Li2O in Pnma, Au substituting for Li (4-fold site), 1 in 32
functional: PET-OMat-S (machine-learned potential)
substitution energy: 3.8 eV

Ni2Cu4Al9 intermetallic in P-3m1, no. 164, Co on the Ni site, site fraction 1/6
functional: hybrid DFT (HSE06)
substitution energy: 0.5 eV

PtNi3CuAl3 intermetallic in P4mm, no. 99, Rh on the Pt site, site fraction 1/4
functional: TM
remark: doubtful: it includes the strain energy of another functional's geometry
substitution energy: 0.1 eV

purple plague (AuAl2), Nb on the Au site, site fraction 1/8
functional: hybrid DFT (HSE06)
substitution energy: 3.1 eV

Cu2CdSnSTe3 in Cm, no. 8, Bi on the Te site (site 2 of 2), site fraction 1/12
functional: DFT (r2SCAN)
substitution energy: 1.3 eV

hafnium niobium carbide Hf2Nb3C5 in C2/m, no. 12, Mo on the Nb site (site 1 of 2), site fraction 1/9
functional: SevenNet-l3i5 (machine-learned potential)
substitution energy: 1.1 eV

calcium zinc oxide CaZnO2 in Pnma, no. 62, Ag on the Ca site, site fraction 1/8
functional: DFT-PBEsol
substitution energy: 6.8 eV

TiNbCN in C2/m, no. 12, Mn on the Ti site (next to 5 C and 1 N), site fraction 1/12
functional: DFT (r2SCAN)
substitution energy: 3.0 eV

Ba3Pt3Ga intermetallic in P-1, no. 2, La on the Ba site (next to 2 Ga and 6 Pt), site fraction 1/12
functional: hybrid DFT (HSE06)
substitution energy: -0.6 eV

chalcopyrite ZnSnAs2, Ga on the Zn site, site fraction 1/8
functional: hybrid DFT (HSE06)
remark: doubtful: it includes the strain energy of another functional's geometry
substitution energy: 0.8 eV

chalcopyrite CuAlSe2, Sn on the Cu site, site fraction 1/10
functional: DFT (LDA)
remark: doubtful: it includes the strain energy of another functional's geometry
substitution energy: 2.4 eV

PdAu9Ag2 intermetallic in P4/mmm, no. 123, Ga on the Au site (site 3 of 4), site fraction 1/36
functional: DFT (r2SCAN)
substitution energy: -0.1 eV

Au8Al3 in R-3c, Si substituting for Al (site 3 of 3), 1 in 12
functional: SevenNet-l3i5 (machine-learned potential)
substitution energy: 1.2 eV

lanthanum telluride La4Te7 in Cmm2, no. 35, Se on the Te site (5-fold site), site fraction 1/21
functional: BEEF-vdW
remark: doubtful: it includes the strain energy of another functional's geometry
substitution energy: -0.5 eV

barium ruthenium oxide Ba2Ru7O18 in P-1, no. 2, Sn on the Ru site (site 4 of 4), site fraction 1/7
functional: MACE-MPA-0 (machine-learned potential)
substitution energy: -1.5 eV

GeC in P3m1, no. 156, B on the C site (site 4 of 5), site fraction 1/15
functional: DFT (LDA)
remark: doubtful: it includes the strain energy of another functional's geometry
substitution energy: 0.7 eV

Tl5F3Br2 in C2/m, no. 12, S on the F site (4-fold site), site fraction 1/9
functional: DFT (LDA)
remark: doubtful: it includes the strain energy of another functional's geometry
substitution energy: 3.5 eV

monoclinic TaTe2 in C2/m, no. 12, P on the Te site (site 2 of 3), site fraction 1/18
functional: r2SCAN+D3(BJ)
remark: doubtful: the cells may differ in a second way, such as a distortion that only some of them made, so their differences needn't come from the stated change
substitution energy: 0.4 eV

Cd3Zn2S3Te2 in Cm, no. 8, Hg on the Cd site (site 2 of 3), site fraction 1/9
functional: r2SCAN-L
remark: doubtful: it includes the strain energy of another functional's geometry
substitution energy: 1.1 eV

In4S3Se3 in C2, P substituting for Se (site 2 of 2), 1 in 9
functional: hybrid DFT (HSE06)
remark: doubtful: it includes the strain energy of another functional's geometry
substitution energy: 2.3 eV

Zn4SSeTe2 in R3m, no. 160, Sb on the Zn site (next to 3 S and 1 Te), site fraction 1/16
functional: BLYP
remark: doubtful: it includes the strain energy of another functional's geometry
substitution energy: 2.3 eV

TiS3 in P21/m, Li substituting for Ti, 1 in 8
functional: DFT (LDA)
remark: doubtful: it includes the strain energy of another functional's geometry
substitution energy: 4.1 eV

Pb3SnS2Se2 in Pmm2, no. 25, P on the Se site (next to 6 Pb), site fraction 1/8
functional: TM
remark: doubtful: it includes the strain energy of another functional's geometry
substitution energy: 1.6 eV

hafnium sulfide HfS3 in P21/m, no. 11, Bi on the S site (site 3 of 3), site fraction 1/24
functional: rVV10
substitution energy: 4.3 eV